Computed values

formula	space group	method	incompressibility [GPa]
CdMgO<sub>4</sub>Zn<sub>2</sub>	P3m1	PET-OMat-S+D3(BJ) (machine-learned potential)	117
Cd<sub>3</sub>HgSSeTe<sub>2</sub>	Amm2	Stillinger-Weber (force field)	48
B<sub>3</sub>GaN<sub>3</sub>P	R3m	GFN1-xTB (tight binding)	205
CN<sub>2</sub>Ru<sub>2</sub>Ti	P-3m1	PBEsol	296
F<sub>4</sub>O<sub>2</sub>Rb<sub>2</sub>Te	I4/m	SevenNet-l3i5 (machine-learned potential)	10
Sr3PCl3	Pm-3m	PET-OMAD-S (machine-learned potential)	35
Cs<sub>4</sub>FI<sub>3</sub>	Pm-3m	PBEsol	11
magnesium boron nitride	P4/mmm	LDA	128
Ge<sub>4</sub>SSe<sub>3</sub>	Cm	PET-OMat-S (machine-learned potential)	12
GeSi<sub>3</sub>	P-6m2	PET-OMAD-S (machine-learned potential)	82
Cl<sub>6</sub>CsMoNa	P312	MACE-MPA-0 (machine-learned potential)	10
Ti2TaNb3	P3m1	PBEsol	162
MgSc2SeS2Te	P1	SevenNet-0 (machine-learned potential)	22
AuGeNaSe<sub>2</sub>	P2/c	PBEsol	26
N<sub>2</sub>SSc<sub>4</sub>Sn	P-6m2	PET-MAD-S 1.6 (machine-learned potential)	119
BaIn<sub>2</sub>Se<sub>2</sub>Te<sub>2</sub>	C2	PBEsol	26